DFT results

Crystal	Space group	System	experiment	Method	Remark	Result
MnCrNbO6	P312	-	-	HSE06	-	calculated energy gap 2.5 eV
InCu$_{2}$Sc$_{2}$	P4/mbm	-	-	r2SCAN	-	ρ 6.16 g/cm3; energy relative to competing phases -36 meV/atom; cohesion energy 4.07 eV per atom; electronic DOS g(E$_{F}$) 0.69 per eV per atom
ordered GaSb$_{0.75}$As$_{0.25}$	I$\bar{4}$2m	(211) surface	-	r²SCAN+rVV10	-	surface energy γ 0.8 J m-2
rock salt LiCl	Fm$\bar{3}$m	-	band gap 9.4 eV (rock salt, mostly low-temperature values)	r2SCAN	-	calculated minimum vertical gap between the valence and conduction bands 7.29 eV
La$_{5}$Sr$_{4}$C$_{18}$	P4/mmm	-	-	r2SCAN	-	absolute reflectance anisotropy between polarizations at 633 nm 20 points; mean interband contribution to Im ε between 800 and 2500 nm 2.9; ⟨σ$_{abs}$⟩/V over the 700–1350 nm band for a small sphere in H₂O 44.5 μm² per μm³; ⟨σ$_{abs}$⟩/V over the 400–700 nm band for a small sphere in H₂O 14.5 μm² per μm³
LiNiPO4	Cmcm	-	-	r²SCAN+U	-	rigidity modulus 72 GPa; elastic modulus (E) 183 GPa
Os$_{2}$Pa	Fd$\bar{3}$m	-	-	r2SCAN	-	magnetic moment per atom 0.0 μ_B/atom
rock salt SnAs	-	(111) surface	-	r2SCAN	-	surface energy γ 0.3 J m-2
Ir$_{4}$Co	I4/m	-	-	r2SCAN	the magnetic order is undecided	maximum local moment m$_{max}$ 1.97 μ_B; J$_{s}$ 0.00 T; absolute DOS spin polarization at E$_{F}$ 0.00 %; FM stabilisation energy against the most favourable competing order -3 meV per magnetic atom
ZnSbAsO6	P42nm	-	-	G0W0 with spin-orbit coupling	-	calculated energy gap 2.9 eV
NdOBr	P4/nmm	-	-	r²SCAN+rVV10	-	maximum acousto-optic figure of merit M$_{2}$ for longitudinal waves 72.10 10⁻¹⁵ s³/kg; highest value of the Brillouin figure n⁷p²/(ρv) 270 10⁻⁹ m² s/kg; dn_avg/dP 27.42 10⁻³ per GPa; maximum stress-optic constant C 23.88 per TPa
VTiO$_{3}$	R3c	-	-	r2SCAN	-	E$_{f}$ -3.0 eV per atom
In$_{11}$YN$_{12}$	Cmc2$_{1}$	-	-	a fit to the RPA's screening (on r²SCAN's bands)	-	range-separation parameter 1.29 Å⁻¹
Al$_{3}$MgAs$_{3}$Te	Pmn2$_{1}$	-	-	r2SCAN	-	ρ 3.74 g/cm3; energy relative to competing phases 84 meV/atom; cohesion energy 3.57 eV per atom
Mo$_{6}$Ba$_{4}$O$_{19}$	I23	-	-	r2SCAN	-	ρ 5.57 g/cm3; energy relative to competing phases 107 meV/atom; cohesion energy 5.81 eV per atom
GaIrSi$_{6}$	R$\bar{3}$	-	-	r2SCAN	-	K$_{0}$ 135 GPa
Sn$_{4}$S$_{5}$	I4/m	-	-	r²SCAN+rVV10	-	absolute reflectance anisotropy between polarizations at 633 nm 10 points; mean interband contribution to Im ε between 800 and 2500 nm 11.2; ⟨σ$_{abs}$⟩/V over the 700–1350 nm band for a small sphere in H₂O 11.8 μm² per μm³; ⟨σ$_{abs}$⟩/V over the 400–700 nm band for a small sphere in H₂O 7.9 μm² per μm³
ScZr4Pd5Pt10	P4/mmm	-	-	revTPSS	-	ρ 15.20 g/cm3; electronic DOS g(E$_{F}$) 0.12 per eV per atom
NbP$_{2}$S$_{8}$	P$\bar{4}$n2	-	-	strained cells' stresses (r²SCAN)	-	longitudinal modulus M passed to AMSET 25 GPa
CsAgCuVTe4	Ama2	-	-	r²SCAN+rVV10	-	magnetic moment per atom 0.0 μ_B/atom
Ta$_{2}$B	Fddd	-	Ta2B (tetragonal, I4/mcm): density 15.21 g/cm³ (theoretical density)	r2SCAN	-	ρ 15.18 g/cm3; energy relative to competing phases 37 meV/atom; cohesion energy 7.95 eV per atom; electronic DOS g(E$_{F}$) 0.31 per eV per atom
AlLiSi$_{2}$N$_{4}$	Pc	wavelength: 193, thickness: 2000, diameter: 80, bias: 5, gap: HSE06, bands: semilocal	-	HSE06, without spin-orbit coupling	-	calculated photodiode band gap 5.99 eV
Al$_{2}$Cu$_{8}$Si	C2/m	(51$\bar{1}$) surface	-	r2SCAN	-	E$_{vac}$ − E$_{F}$ 4.8 eV
AlNi$_{4}$Ta$_{2}$	R$\bar{3}$m	-	-	r2SCAN	-	atomic volume 13 A^3/atom
PbSc3Te6	R-3	(10-14) surface	-	r2SCAN	-	VBM depth below vacuum 5.2 eV
ZrSe$_{2}$	R$\bar{3}$m	-	-	rev-vdW-DF2	-	E$_{f}$ -1.4 eV per atom
AlGaAgNaO$_{4}$	P2/m	-	-	r²SCAN+rVV10	-	ρ 5.74 g/cm3; energy relative to competing phases 12 meV/atom; cohesion energy 4.96 eV per atom
In$_{8}$CuMo$_{2}$	P4/mmm	spin-orbit: if heavy	-	r2SCAN	-	ω$_{log}$ (r2SCAN, with any SOC correction) 13.2 meV; r2SCAN λ⟨ω²⟩ with spin-orbit correction where applied 68 meV²
W$_{3}$La$_{2}$O$_{12}$	Ia$\bar{3}$d	-	-	r²SCAN0	-	calculated energy gap 7.4 eV
Ba$_{3}$RbO$_{2}$	Cmcm	(010) surface	-	r2SCAN	-	surface energy γ 0.1 J m-2
NH$_{4}$In$_{4}$I$_{5}$	Cmm2	-	-	r²SCAN+rVV10	-	rigidity modulus 7 GPa; elastic modulus (E) 18 GPa
SnZn$_{2}$Cs$_{4}$GeTe$_{8}$	Cc	temperature: 300	-	r²SCAN+rVV10	-	r2SCAN Boltzmann-transport lattice thermal conductivity κ$_{l}$ along the best-conducting direction at 300 K 0.32 W/(m K); average LTC at 300 K excluding isotope scattering, from r2SCAN Boltzmann transport calculations 0.27 W/(m K); four-phonon scattering fraction for heat-carrying modes at 300 K from the Boltzmann transport equation with r2SCAN 20.1 %; phonon mean free path at 50% cumulative lattice thermal conductivity at 300 K (BTE, r2SCAN) 12.3 nm; lattice thermal conductivity along the a axis at 300 K from the Boltzmann transport equation with r2SCAN 0.31 W/(m K); b-axis lattice thermal conductivity at 300 K from the Boltzmann transport equation with r2SCAN 0.32 W/(m K)